Formula	Space group	System	lab value	Theory	Remark	Result
cubic BAs	-	B-site Fe (Fe_B)	-	r²SCAN with HSE06 band edges	a further charge may be stable; this method missed its lab check	maximum stable charge state, q_max 1 e; minimum stable charge q_min -1 e
oxygen vacancy near the a-Al₂O₃/a-InGaZn₄O₇ interface	-	d = 2.6 Å from interface 2 into a-InGaZn₄O₇, local coordination 3 × In	-	DFT-r2SCAN	one site in one model; one charge is only metastable; the glass itself may hold the carrier; not converged with the cell's size; a lower structure may be missing; the same calculation in HSE06 missed its lab check	defect level (+2/+1) above EV of a-InGaZn₄O₇ 1.39 eV; defect level (+2/0) above EV of a-InGaZn₄O₇ 1.43 eV
O_i in amorphous InGaZnO₄	-	at a site where it rests at charge 0 as a peroxide ion, with O bonded to Ga at 2.04 Å, Zn at 2.16 Å, In at 2.27 Å, and O bonded to Ga at 2.06 Å, Ga at 2.15 Å, In at 2.42 Å, Fermi level at the conduction band minimum, against ½O2	-	DD-PBE0	a learned potential made the glass; not checked against measurements, and a related check on crystals missed; one site in one model	energy required to form the defect in charge state 0 0.81 eV; energy required to form the defect in charge state -2 -1.64 eV
hafnon (HfSiO₄)	-	Si monovacancy (V_Si), -3 charge state, S = 1/2, symmetry close to Cs	-	DFT-HSE06	this charge is never the stable one	net spin magnetization summed over all Hf sites -0.01 electrons; net spin magnetization summed over all O sites 1.00 electrons; net spin magnetization summed over all Si sites 0.01 electrons
HCl-treated amorphous HfO₂ (bare before treatment, 7.5 HCl/nm² adsorbed)	-	simulation cell with a 1.20 nm² cross-section parallel to the surface	-	r²SCAN+rVV10	a rebuilt layer, which a real surface needn't reach; one patch of a glass that a learned potential made	mean atoms-in-molecules (AIM) charge by Bader partitioning for added H with O coordination number 1 0.62 e; average H–O bond length of added H bonded to 1 O 0.974 Å
Co segregant at the Σ11 (113)[11̄0] STGB in fcc Cu	-	areal solute density 1/0.85 nm⁻²	-	DFT-r2SCAN	only its sign was checked against measurements	solute-induced change in the work of separation per solute atom in the Rice-Wang model, lowest-energy site on either fracture surface (negative = embrittling) 0.00 eV; solute-induced change in work of separation, with the solute at its most stable site on either fracture surface 0.00 J/m²
C5H5 adsorbate layer on CoAl(110) terminated by both Al and Co	-	1.6 nm² of surface per periodic cell	-	optB88-vdW//rev-vdW-DF2	not checked against measurements	E_f per adsorbate at 0.6 nm⁻² (average, referenced to CH₄(g) and H₂(g)) 4.72 eV; E_f per adsorbate at 1.3 nm⁻² (average, referenced to CH₄(g) and H₂(g)) 4.72 eV; E_f per adsorbate at 1.9 nm⁻² (average, referenced to CH₄(g) and H₂(g)) 4.74 eV; E_f per adsorbate at 2.5 nm⁻² (average, referenced to CH₄(g) and H₂(g)) 4.74 eV; E_f per adsorbate at 3.1 nm⁻² (average, referenced to CH₄(g) and H₂(g)) 4.96 eV; E_f per adsorbate at 4.4 nm⁻² (average, referenced to CH₄(g) and H₂(g)) 5.12 eV
cubic InP	F4̄3m	interstitial F (Fᵢ), q = -1, no scattering by free electrons or holes	-	r²SCAN + T-matrix and Boltzmann transport	this method missed its lab check on dopants that give free carriers; the defect's scattering is probably a little low	κL at 300 K with 1 × 10¹⁷ defects/cm³ 64.1 W/(m K); lattice thermal conductivity (LTC) with 1 × 10^18 defects/cm^3 at T = 300 K 63.4 W/(m K); phonon contribution to the thermal conductivity at 300 K with 1 × 10¹⁹ defects per cm³ 57.3 W/(m K); κ_latt(300 K) at a defect concentration of 1×10²⁰ cm⁻³ 35.1 W/(m K); lattice thermal conductivity κL (300 K, 1e21 defects/cm³) 15.0 W/(m K)
amorphous SiO₂ with 4.1 OH/nm²	-	MoCl5 adsorbed on a full inhibitor layer of CF3COOH (bound by CF3COOH + OH* → C2O2F3* + H2O; 3.4 per nm²), less one molecule per cell,, cell footprint 1.45 nm²	-	HSE06-D3(BJ)//r²SCAN+rVV10	not checked against measurements; one patch of a glass that a learned potential made; the slab has a lower form	energy change on adsorption of the intact molecule (negative if bound) -0.78 eV
coherent epitaxial GaP film on Si(001)	-	mean line of the regular Ga atoms inside the GaP in a stack	-	r²SCAN ΔSCF on HSE06 geometries	one small model of the interface	difference of the Ga 2p binding energy from that of gaseous GaCl3 (the solid's counted from the valence band maximum of Si, and the gas's from the vacuum level) -9.02 eV
C(0001) surface	P6₃/mmc	graphitic structure, 20.0 Å slab, relaxed in the 1×1 cell, cut between atomic planes 3.33 Å apart	C (graphite): work function = 4.47 eV ((0001) face, highly oriented pyrolytic graphite, tape-cleaved reference, UPS)	r²SCAN+rVV10	-	work function Φ 4.37 eV
zinc blende AlAs	F4̄3m	Al-on-As antisite defect (Al_As), net charge -2 e	-	DFT-r2SCAN	such values missed their lab check	initial-state EB(defective) − EB(pristine) for As 3d, averaged over 3 atoms 4.0 Å from the defect center -0.68 eV; initial-state EB(defective) − EB(pristine) for As 3d, averaged over 8 atoms 4.1 Å from the defect center -0.68 eV
glassy Ga₂O₃	-	108 O atoms, pristine, quenched model 1	-	HSE06 on r²SCAN geometries	such values missed their lab check; a learned potential made the glass	mean absolute C_Q(¹⁷O) (all sites) 5.27 MHz; ¹⁷O QCC C_Q (mean magnitude over the 98 oxygen atoms coordinated to 3 metal centers) 5.43 MHz; ¹⁷O QCC C_Q (mean magnitude over the 9 oxygen atoms coordinated to 4 metal centers) 3.32 MHz
HfSi	Pnma	Hf lattice sites left vacant at random, 6.2 defects per 100 lattice sites, i.e. 12% of the Hf sublattice	-	DFT-PBEsol	-	DOS at EF 0.40 states/(eV atom)
the reactant complex of the gas-phase ligand exchange Ir(EtCp)(cod) + Al(CH3)3 → Ir(CH3)(cod) + Al(EtCp)(CH3)2	-	singlet; cod: 1,5-cyclooctadiene	-	PBE0-D3(BJ)//ωB97X-D3(BJ)	not checked against measurements	enthalpy change from the free reactants at 298 K -36.6 kJ/mol
unmodified cobalt (0001)	-	ordered monolayer of the alkyne C6H10 (R-C≡CH → RCC* + ½ H2, R = butyl), molecular coverage 4.76 nm⁻², 1 per periodic cell	-	rev-vdW-DF2	this kind of calculation missed its lab check	film thickness from the topmost atom of the uncoated substrate to the topmost atom of the monolayer, ignoring hydrogen 5.9 Å